First-principles data

LuSbO4 [Cmmm, orthorhombic] was studied in mBJ, where its theoretical lowest direct band-gap energy E_dir equals 2.910 eV.

Within DFT (LDA), VTaCO [P-6m2, hexagonal] is found to have a density of electronic states g(E) within roughly 0.2 eV on either side of the Fermi level of 0.711 states/eV per atom and a mean Fermi velocity ⟨vF⟩ of 3.007 10⁵ m/s.

Within EV93, MgSrNF [R3m, rhombohedral] (remark: doubtful) is found to have a hole effective mass (harmonic mean over directions) of 1.081 m_0.

Within DFT-HSE06, La4Sc [R-3m, rhombohedral] is found to have a theoretical bandgap energy of 0.00 eV.